{"formula": "Tl2SnS3", "sg": "C2/m", "xc": "optB88-vdW", "formation energy [eV/atom]": -0.46}
{"formula": "intermetallic YNiAl2", "sg": "Cmcm, #63", "xc": "revPBE+D3", "formation energy [eV/atom]": -0.64}